## NbV3Ga2 (space group C2/m)
DFT (r2SCAN) results
interband ε2 averaged over 800–2500 nm: 45

## Sc2TiRu3 (space group P4/mmm)
DFT (r2SCAN) results
interband ε2 averaged over 800–2500 nm: 11

## tetragonal Cr2NiIr (space group P4/mmm, #123)
DFT (r2SCAN) results
interband ε2 averaged over 800–2500 nm: 41

## monoclinic TaIr (space group P2_1/m, #11)
DFT (r2SCAN) results
interband ε2 averaged over 800–2500 nm: 24

## tetragonal FeCoIr2Be2Si2 (space group P-4m2, #115)
DFT (r2SCAN) results
interband ε2 averaged over 800–2500 nm: 17

## hexagonal Ta4GeSiC2 (space group P-6m2, #187)
DFT (r2SCAN) results
interband ε2 averaged over 800–2500 nm: 33

## tetragonal Y3Cu2B2N3 (space group I4/mmm, #139)
DFT (r2SCAN) results
interband ε2 averaged over 800–2500 nm: 6.6

## Mg15Al (space group P-6m2)
DFT (r2SCAN) results
interband ε2 averaged over 800–2500 nm: 79

## orthorhombic PdCu4Ag (space group Cmmm, #65)
DFT (r2SCAN) results
interband ε2 averaged over 800–2500 nm: 29

## monoclinic La6Sb2TeS3 (space group C2/m, #12)
r2SCAN+rVV10 results
interband ε2 averaged over 800–2500 nm: 17

## orthorhombic La4P3S (space group Cmmm, #65)
r2SCAN+rVV10 results
interband ε2 averaged over 800–2500 nm: 0.49

## hexagonal Mg2PtIn (space group P6_3/mmc, #194)
DFT (r2SCAN) results
interband ε2 averaged over 800–2500 nm: 19